Simulation summary

HSE06 run on orthorhombic B5Al3PSb7 (Pmm2, no. 25), -0.8% axial strain in the [100] direction (remark: doubtful) finished: calculated VBM–CBM gap = 0.21 eV